Simulation summary

Si(100)-p(2×2) (clean, buckled dimers), band of the C-H stretch of CH3 bonded to N (one mode per cell) at the reacting site after the step Hf(NEtMe)4 → Hf(NEtMe)3* + NEtMe*, simulation cell of 1.2 nm²; rev-vdW-DF2 (remark: not checked against measurements; the product may have lower forms); infrared band strength per cell for out-of-plane polarisation 13 km/mol
α-cristobalite SiO2(101) with 4.9 single silanols per nm², band of the Si-O stretch of OH bonded to Hf and Si (mixed with the motion of the slab's own bonds; one mode per cell) at the reacting site before the step O-HfCl3* + H2S → O-HfCl2(SH)* + HCl (earlier: HfCl4 binds at O-H and loses Cl as HCl), 1.6 nm² cell; rev-vdW-DF2 (remark: not checked against measurements; less sure, as it couples to atoms that were held); infrared band strength per cell for out-of-plane polarisation 47 km/mol